DFT results

Compound  Symmetry  System  Functional  Formation enthalpy [eV]
tetragonal CaPt4Si2 (calcium platinum silicide)  P4_2/mnm  neutral Si interstitial (Si_i), 28-atom host supercell, chemical potentials taken from the elemental phases  PBEsol  1.88
ordered In0.5Ga0.5Se0.75Te0.25  -  neutral vacant Se site (VSe) (site 3 of 3) in a sheet, 32-atom host supercell, chemical potentials taken from the elemental phases  PBEsol  1.98